Calculated properties

formula	space group	method	low-frequency dielectric constant
BaCaPtO3	C2/m	r²SCAN	16.8
monoclinic Gd$_{2}$MoO$_{6}$	-	PBEsol+U	19.9
Cu$_{2}$CdO$_{4}$	#141	r²SCAN	14.6
NdAl3(BO3)4 (neodymium aluminium borate)	R32, No. 155	r²SCAN	11.9
ScAl3C3	P63/mmc	r²SCAN	133.0
ferrotapiolite (FeTa$_{2}$O$_{6}$)	-	r2SCAN+U and HSE06	32.2
TbBi$_{2}$O$_{4}$I	#123	r²SCAN	25.5
InGaVF$_{6}$	#149	r2SCAN+U and HSE06	10.9
La$_{3}$NS$_{3}$	#62	r²SCAN	20.0
Bi$_{2}$OS$_{2}$	#36	r²SCAN	65.0
zero-dimensional perovskite Cs$_{4}$PbBr$_{6}$	-	r2SCAN and r2SCAN+rVV10	7.1
BaSrTa$_{2}$O$_{7}$	#71	r²SCAN	47.7